formula	system	theory	remark	surface energy (mean of both faces, relative to the crystal and free HF and H2O at 0 K) [J/m^2]	total energy referenced to the monoclinic (P21/c) bulk crystal and isolated HF and H2O at T = 0 K [meV per cation]	ΔE_bulk of the parent phase relative to the m-phase (P21/c) [meV per cation]	magnitude of the vacuum-level step across the film [eV]
freestanding (100)-oriented HfO2 thin film 2 cation layers thick, cut from the ferroelectric orthorhombic Pca2_1 phase	polar c axis, 2 O replaced with F (2 F per O) on each face of a 25 Å² surface cell	HSE06 on r2SCAN+rVV10 geometries	not checked against measurements	-1.08	-777.7	72.4	0.01